First-principles data

Ni2CuSi2 (space group Pmc21)
functional: r2SCAN
heat of formation: -0.36 eV atom⁻¹

Pd2AuGaO5 (space group C2/m, No. 12)
functional: r²SCAN+rVV10
ρ: 8.94 g/cm^3
ΔE vs. competing phases: 34 meV atom⁻¹
cohesive energy (E_coh): 4.24 eV atom⁻¹
density of states at the Fermi level: 0.24 per eV per atom